cubic ZnTe, Cu_Zn, net spin moment: 1 μB for charge 0, 0 μB for charge -1 / HISS (remark: this method missed its lab check) / (-/0) defect level above the top of the valence band: 0.20 eV / (-/0) defect level below the bottom of the conduction band: 2.43 eV [experimental value: ZnTe (F-43m): defect level above the valence band = 0.15 eV (for Cu, acceptor, Cu on Zn site), defect level above the valence band = 148 meV, or 0.148 eV (for Cu, acceptor)]
monoclinic HfO₂ (P2₁/c), W_Hf-Si_Hf complex, M_tot = 1 μ_B at q = -1, M_tot = 2 μ_B at q = -2, metastable state at q = -2 / HSE06 (remark: may be a broken-symmetry spin state) / (2-/-) defect level above the top of the valence band: 5.03 eV / (2-/-) defect level below the bottom of the conduction band: 0.69 eV
wurtzite BeO (P6₃mc), Gd_Be / HSE06 (remark: the host's gap may be too narrow; the carriers may be the host's own; this method missed its lab check; 4f levels left out) / (0/+) defect level above the top of the valence band: 7.59 eV / (0/+) defect level below the bottom of the conduction band: 1.97 eV
4H-SiC, vacancy on the Si sublattice neighboring vanadium at the Si position, Si h site and Si k site, spin polarization 0 μB at q=+1, 1 μB at q=0, metastable atomic arrangement at q=+1 / HISS (remark: the same atoms are lower as another defect; the spin is unsure; may be a broken-symmetry spin state; this method missed its lab check) / (0/+) defect level above the top of the valence band: 0.11 eV / (0/+) defect level below the bottom of the conduction band: 3.57 eV
adjacent substitutional niobium (on the tungsten site) and carbon (on the sulfur site) in free-standing monolayer 2H-WS₂ / HSE06 (remark: such values missed their lab check) / (2-/-) defect level above the top of the valence band: 2.49 eV / (2-/-) defect level below the bottom of the conduction band: -0.13 eV / ε(-1/-2) − E_vac: -3.62 eV
sinoite (Si₂N₂O), B_Si-Al_Si complex, lowest-energy configuration for each charge state / r2SCAN (remark: its two charges lie on unlike sites or axes; not checked against measurements) / (-/0) defect level above the top of the valence band: 0.47 eV / pressure dependence of the (0/-1) level above E_V, d(E_T − E_V)/dP: 13 meV/GPa / rate of change with pressure of E_C − E_T for the (0/-1) level: 53 meV/GPa
added Ni atom in a-Ta₃N₅, energetically preferred site of each cell, arithmetic mean over cells / PBEsol on r2SCAN geometries (remark: not checked against measurements; a learned potential made the glass; charge or spin leaves the guest in some cells; an electronic state is unsure) / (0/+) defect level above the top of the valence band: 0.81 eV
rutile TiO₂ (P4₂/mnm), Hg_Ti, M_tot = 0 μ_B at q = 0, M_tot = 1 μ_B at q = -1, metastable state at q = 0 / DD-r2SCAN (remark: one charge is never the lowest (negative U); depends on the cell's size) / (-/0) defect level above the top of the valence band: 0.81 eV / (-/0) defect level below the bottom of the conduction band: 2.66 eV
wurtzite AlN (P63mc), Si on Al's site next to a vacancy of N, net spin 0 μB at charge -2 and 1 μB at charge -3 / HISS (remark: one charge is never the lowest (negative U); this method missed its lab check) / (3-/2-) defect level above the top of the valence band: 5.52 eV / (3-/2-) defect level below the bottom of the conduction band: 1.10 eV
wurtzite GaN, Li_Ga-As_N complex, lowest-energy configuration for each charge state / DD-r2SCAN (remark: its two charges lie on unlike sites or axes; not checked against measurements) / (-/0) defect level above the top of the valence band: 1.49 eV / pressure dependence of the (0/-1) level above E_V, d(E_T − E_V)/dP: 26 meV/GPa / rate of change with pressure of E_C − E_T for the (0/-1) level: 11 meV/GPa
C-type Sc₂O₃, F_O-Al_Sc complex, lowest-energy configuration for each charge state / DD-r2SCAN (remark: not checked against measurements) / (-/0) defect level above the top of the valence band: 6.06 eV / pressure dependence of the (0/-1) level above E_V, d(E_T − E_V)/dP: 17 meV/GPa / rate of change with pressure of E_C − E_T for the (0/-1) level: -9 meV/GPa
α-quartz SiO2 (P3221), S on O's site next to Zr on Si's site, in its lowest form at each charge / DD-r2SCAN (remark: not checked against measurements) / (0/+) defect level above the top of the valence band: 4.03 eV / pressure dependence of the (+1/0) level above E_V, d(E_T − E_V)/dP: 93 meV/GPa / rate of change with pressure of E_C − E_T for the (+1/0) level: 36 meV/GPa
HfZrO4 (Pc), Sc on Hf's site next to W on Hf's site, an ordered alloy, in its lowest form at each charge / HSE06 (remark: its two charges lie on unlike sites or axes; not checked against measurements) / (0/+) defect level above the top of the valence band: 3.26 eV / pressure dependence of the (+1/0) level above E_V, d(E_T − E_V)/dP: -2 meV/GPa / rate of change with pressure of E_C − E_T for the (+1/0) level: 13 meV/GPa
cassiterite (SnO₂), Al_Sn-Al_Sn complex, lowest-energy configuration for each charge state / HSEsol (remark: not checked against measurements) / (-/0) defect level above the top of the valence band: 0.54 eV / pressure dependence of the (0/-1) level above E_V, d(E_T − E_V)/dP: -5 meV/GPa / rate of change with pressure of E_C − E_T for the (0/-1) level: 58 meV/GPa
cubic diamond (C), Tc_C, net spin moment: 1 μB for charge 0, 0 μB for charge -1 / HISS (remark: this method missed its lab check) / (-/0) defect level above the top of the valence band: 3.45 eV / (-/0) defect level below the bottom of the conduction band: 2.57 eV
InGaZnO4 (P2/m), W on In's site next to a vacancy of Zn, with its cations ordered, on the In site with 6 O neighbours at a mean 2.19 Å, net spin 0 μB at charge +1 and 1 μB at charge 0 / DD-r2SCAN / (0/+) defect level above the top of the valence band: 3.19 eV / (0/+) defect level below the bottom of the conduction band: 0.89 eV